When I4In2Sn (No. 12) (at a pressure of 1.5 GPa) is calculated with r2SCANh+SOC, the calculated VBM–CBM gap is 1.1 eV.

When AgCaF6Y (No. 143) is calculated with HISS, the average volume per atom is 13 A^3/atom.

We ran revTPSS on Pt2SrYZn2 (No. 164) (remark: doubtful) and found that its N(E) within ~0.2 eV of E_F is 0.567 states/eV per atom.

We ran vdW-DF3-opt2 on TiWZr (No. 74) and found that its N(E) within ~0.2 eV of E_F is 1.377 states/eV per atom.

We ran DFT-PBEsol on TiAu4Al3 (P4/mmm) and found that its C33 is 191.8 GPa, its C44 is 41.84 GPa, its VRH Poisson's ratio is 0.393, its longitudinal sound velocity v_l (polycrystalline) is 4.036 km s⁻¹, its transverse sound velocity v_t of the polycrystalline aggregate is 1.694 km s⁻¹ and its Debye temperature derived from elastic moduli is 226.2 K.

We ran TASK on MgZn4Se2Te3 (R3m) (+1% uniaxial strain along [1-100]) and found that its calculated lowest direct bandgap is 1.915 eV.

When HgCdZn2Se4 (Pmm2) is calculated with DFT (LDA), the bulk modulus B_0 is 63 GPa.

We ran SCAN+rVV10 on N4WZn3 (No. 121) and found that its calculated lowest direct bandgap is 2.582 eV.

We ran SCAN+rVV10 on Sc2Te3 (R-3c) (remark: doubtful: it includes the strain energy of another functional's geometry) and found that its formation energy is -1.3 eV atom⁻¹.

We ran hybrid DFT (HSE06) on SrO (strontium oxide) (No. 136) and found that its calculated VBM–CBM gap is 3.6 eV. Experiment gives SrO (Fm-3m) a band gap of 5.8 eV.

We ran evGW0@PBEsol on Mg2SeTe (No. 160) and found that its calculated lowest direct bandgap is 3.196 eV.

When TaS2 (R-3m) is calculated with r2SCAN+D3(BJ), the a-axis length is 3.362 angstrom, the cell parameter along the c axis is 18.13 angstrom, the D_calc is 6.878 g/cm³, the average nearest-neighbor distance is 2.464 angstrom, the minimum first-shell coordination distance d_min of S is 2.464 angstrom and the maximum distance from S to its first-shell neighbors is 2.464 angstrom. In the lab, TaS2 (phase not stated) shows a density of 6.86 g/cm³.

We ran DFT-PBEsol on Ir2RuW (No. 40) and found that its wavenumber of the lowest-lying optical phonon at the Brillouin zone centre (negative if imaginary) is 110.1 cm⁻¹, its total EPC strength λ is 0.255 and its electronic MFP λ_e (T = 300 K) is 13.37 nm.

When Ba2Zn2Sb2O (P63/mmc) is calculated with DFT (r2SCAN), the wavenumber of the lowest-lying optical phonon at the Brillouin zone centre (negative if imaginary) is 35.95 cm⁻¹, the mean phonon thermal conductivity κ_ph at a temperature of 300 K is 3.115 W m-1 K-1, the lattice contribution to the thermal conductivity normal to the c axis at 300 K is 3.399 W m-1 K-1, the c-axis lattice thermal conductivity at 300 K is 2.546 W m-1 K-1 and the directionally averaged lattice thermal conductivity at 300 K without isotope scattering is 3.152 W m-1 K-1.

When AsGa2In2P3 (No. 6) is calculated with PET-OMat-S (machine-learned potential), the max. Γ phonon freq. (computed cell) is 344.2 cm⁻¹.

We ran DFT-PBEsol on Cl2F6IRb3 (No. 12) and found that its max. Γ phonon freq. (computed cell) is 456.1 cm⁻¹ and its ΔH_mix relative to RbClF2 (R-3m) and RbIF2 (R-3m) is 3.398 meV/atom.